Computed values

Formula, Symmetry, System, Theory, Remark, Result
(001) orthorhombic W₂MoSi₆ surface, No. 69, 6.8 Å film, rev-vdW-DF2, -, "near-Fermi-level density of states (DOS, window half-width ≈ 0.2 eV) 0.683 states/eV per atom"
tetragonal TaMoN, No. 129, -, PBE, -, "near-Fermi-level density of states (DOS, window half-width ≈ 0.2 eV) 0.276 states/eV per atom"
(110) cubic RuFe surface, No. 221, 10.5 Å film, LDA (VWN), -, "near-Fermi-level density of states (DOS, window half-width ≈ 0.2 eV) 1.503 states/eV per atom; spin polarisation near the Fermi level -9.37 %; highest spin magnetic moment among all atomic sites 2.765 Bohr magnetons"
(001) cubic ZrN surface, -, 9.2 Å film, PBE, -, "near-Fermi-level density of states (DOS, window half-width ≈ 0.2 eV) 0.451 states/eV per atom"
trigonal PbSiGe₂, No. 156, -, LDA, -, "near-Fermi-level density of states (DOS, window half-width ≈ 0.2 eV) 0.164 states/eV per atom"
(112̄0) hcp Y surface, No. 194, 10.8 Å film, PBE, -, "near-Fermi-level density of states (DOS, window half-width ≈ 0.2 eV) 1.946 states/eV per atom"
monoclinic SnPtS₂Se₂, No. 12, -, PBE, doubtful, "near-Fermi-level density of states (DOS, window half-width ≈ 0.2 eV) 0.059 states/eV per atom"
FeB-type TiSi, Pnma, -, rev-vdW-DF2, -, "near-Fermi-level density of states (DOS, window half-width ≈ 0.2 eV) 0.290 states/eV per atom"
(100) tetragonal NbNiAl₂ surface, No. 119, 3.8 Å film, PBEsol, doubtful, "near-Fermi-level density of states (DOS, window half-width ≈ 0.2 eV) 0.604 states/eV per atom"
Pt2GeSi, -, "(010) film, about 12 Å thick (on the ordered crystal's own axes), with Pd for the outermost Ge", PBEsol, -, "near-Fermi-level density of states (DOS, window half-width ≈ 0.2 eV) 0.326 states/eV per atom"
(100) tetragonal Li₂Sn₅ surface, No. 127, 15.2 Å film, r2SCAN, -, "near-Fermi-level density of states (DOS, window half-width ≈ 0.2 eV) 0.314 states/eV per atom"
hexagonal NbSSe, No. 186, "two-dimensional crystal, 3 layers", LDA, -, "near-Fermi-level density of states (DOS, window half-width ≈ 0.2 eV) 0.905 states/eV per atom"